First-principles data

In experiments on GaP (zincblende, F-43m), the Debye temperature is 460 K (0 K). With vdW-DF-C09, we obtain for wurtzite gallium(III) phosphide (P6₃mc) an elastic Debye temperature of 419.3 K. Calculations on hafnium germanate (P4̄2₁m) with r²SCAN yield an elastic Debye temperature of 588.8 K.